Calculations on Si diffusion in fcc Al (bulk) with DFT (r2SCAN) (remark: this method missed its lab check) yield a vacancy-mediated migration barrier of substitutional Si on Al sites, as an Si–vacancy pair of 0.69 eV.